Computed values

Q: What does r²SCAN give for the Σ87 (11 -7 2)[11-2] symmetric tilt grain boundary in bcc Ta (remark: not checked against measurements; may depend on the cell's size)?
A: The Griffith work of fracture to the crystal's plain, relaxed surfaces is 4.08 J m-2.

Q: What does r²SCAN give for the Σ11 (110) twist grain boundary in fcc Cu (remark: not checked against measurements)?
A: The Griffith work of fracture to the crystal's plain, relaxed surfaces is 2.75 J m-2 and the energy per unit area to cleave the defect-free crystal along the boundary planes is 3.70 J m-2.

Q: What does r²SCAN give for (30-34)[1-210] symmetric tilt grain boundary in hcp Zr (remark: not checked against measurements; r2SCAN puts another bulk phase lower; may depend on the cell's size)?
A: The Griffith work of fracture to the crystal's plain, relaxed surfaces is 2.93 J m-2.

Task: estimate the r²SCAN result for m-HfO2 (211) twin boundary (remark: not checked against measurements; may depend on the cell's size).
Answer: Griffith work of fracture to the crystal's plain, relaxed surfaces 2.67 J m-2